Calculated properties

Q: What does r2SCAN+rVV10 give for the etch step (*O)3SiCl + HCl(g) + H2O(g) → (*O)2SiCl2 + *OH + H2O(g) (HCl breaking the Si-O back bond, with H2O as the proton's relay) on a-SiO$_2$ (4.1 OH/nm²) (at the Si that starts bonded to O at 1.60, O at 1.62, O at 1.64 and Cl at 2.04 Å, whose 1.64 Å bond breaks, 1.45 nm² cell) (remark: not checked against measurements; one patch of a glass that a learned potential made; one site of one small amorphous model; the reference surface relaxed to a lower form; the surface is metastable, as it has a lower form)?
A: The E(slab with both reactants co-adsorbed) − E(slab) − ΣE(isolated molecules) is -1.14 eV, the energy of reaction for infinitely separated reactants and products is -0.89 eV, the energy of reaction for the most favourable site examined, with reactants and products at infinite separation is -0.95 eV, the adsorbed product complex energy with respect to the isolated reactants is -1.73 eV and the E$_{des}$ of the gaseous product is 0.84 eV.